DFT results

Compound & Space group & System & Theory & Result \\
\hline
ReSTe & P6$_3$mc & - & PBE+D3(BJ) & N(E) within ~0.2 eV of E$_F$ 0.776 states/eV per atom; arithmetic mean of the Voigt and Reuss shear moduli 34.01 GPa; E$_{VRH}$ 85.51 GPa; C$_{11}$ 143.8 GPa; C$_{12}$ 27.74 GPa; C$_{13}$ 35.10 GPa \\
WReS$_3$Se & P3m1 & - & LDA+SOC & N(E) within ~0.2 eV of E$_F$ 0.410 states/eV per atom \\
TiCo$_2$Al$_2$ & I4mm & - & PBEsol & N(E) within ~0.2 eV of E$_F$ 0.723 states/eV per atom \\
LaTi$_2$BiO$_6$ & R32 & - & revTPSS & N(E) within ~0.2 eV of E$_F$ 0.395 states/eV per atom \\
Li2BC2 & I4/mmm & on the lattice of Sc2BC2 & PBEsol & N(E) within ~0.2 eV of E$_F$ 0.516 states/eV per atom \\
InGaO$_2$ & P4mm & - & LDA & N(E) within ~0.2 eV of E$_F$ 0.255 states/eV per atom; mean carrier speed at the Fermi energy 2.654 10⁵ m/s \\
Ni3AgBi & P-6m2 & - & r²SCAN+rVV10 & N(E) within ~0.2 eV of E$_F$ 0.727 states/eV per atom \\
MnCo & P$\bar{6}$m2 & - & LDA & N(E) within ~0.2 eV of E$_F$ 1.242 states/eV per atom; mean carrier speed at the Fermi energy 3.317 10⁵ m/s \\
Hf$_4$ZrN$_5$ & R$\bar{3}$m & (0001) biaxial strain, ε = -1% & PBEsol & N(E) within ~0.2 eV of E$_F$ 0.312 states/eV per atom; elastic strain energy 3.551 meV atom⁻¹; direction-averaged in-plane stress σ$_{ip}$ (positive for tension) -4.942 GPa \\
MgAg$_2$ & Immm & uniaxially strained by -0.75% along [001] & WC & N(E) within ~0.2 eV of E$_F$ 0.291 states/eV per atom; mean carrier speed at the Fermi energy 12.33 10⁵ m/s \\
CoNi$_2$Cu & P2/m & (010) biaxial strain, ε = -3.6% & PBE & N(E) within ~0.2 eV of E$_F$ 1.280 states/eV per atom; mean carrier speed at the Fermi energy 2.323 10⁵ m/s; DOS spin polarization near E$_F$ -72.29 %; largest atomic spin magnetic moment 1.582 μB \\
Mn$_2$CoNi & P4/mmm & - & LDA & N(E) within ~0.2 eV of E$_F$ 1.216 states/eV per atom; mean carrier speed at the Fermi energy 2.328 10⁵ m/s; DOS spin polarization near E$_F$ 27.60 %; largest atomic spin magnetic moment 2.804 μB \\